DFT results

a-InGaZnO4 (cooling rate 270 K/ps), O atom (bonded to 1 In and 2 Zn at 1.84 to 2.03 Å), pristine, quenched model 3
functional: r2SCAN with semicore states
remark: such values missed their lab check; a learned potential made the glass
electric quadrupole coupling constant C_Q of the O-17 nucleus: 4.10 MHz